First-principles data

Calculations on one N atom on freestanding graphene perforated by a six-carbon, single-hexagon pore with r2SCAN+rVV10 (remark: not checked against measurements; roughly relaxed, and needn't be a minimum or a saddle) yield an energy at the narrowest point of the widest pore, relative to the free atom of -0.63 eV.
With rev-vdW-DF2 on r2SCAN+rVV10 geometries, we obtain for lone scandium atom on a free-standing one-layer 1T-PtS$_{2}$ membrane with one missing S atom in the top face (remark: the same calculation in r2SCAN+rVV10 missed its lab check) an E$_{TS}$ − E$_{free}$ atom for penetration through the sheet of -4.00 eV and an energy difference between the penetration transition state and an adatom on the pristine sheet, positive if the transition state is higher of 0.34 eV.